Within Meep, on PBEsol with the gap of HSE06, GeSeS (I-42d) (gap: HSE06, wavelength: 193, period: 100, width: 30, height: 150) is found to have an extinction ratio of the wire-grid polariser at a wavelength of 193 nm of 27.6 dB and a WGP transmittance at 193 nm of 31 %.

Rb10Pt9S14 (P63/mmc) was studied in r²SCAN, where its average volume per atom equals 27.4 Å^3/atom.